{"compound": "gas-phase ion-pair formation e⁻ + Ir(C5Me5)(CO) → Ir(CO)⁻ + C5Me5⁺ + e⁻", "method": "PBE0-D3(BJ)//ωB97X-D3(BJ)", "remark": "not checked against measurements; a ground state's spin is unsure", "thermochemical threshold at 0 K [eV]": 8.81}